Calculated properties

When a C dangling bond (backed by three C) near the interface of SiO2 on diamond(111) (0.9 Å into the diamond from interface 1, Fermi level at the VBM of diamond, against H2 molecules) is calculated with DFT-r2SCAN (remark: one site in one model; not checked against measurements), the defect formation energy from the H-passivated site, charge state +1 is 2.50 eV, the defect formation energy from the H-passivated site, charge state 0 is 2.11 eV and the defect formation energy from the H-passivated site, charge state -1 is 4.79 eV.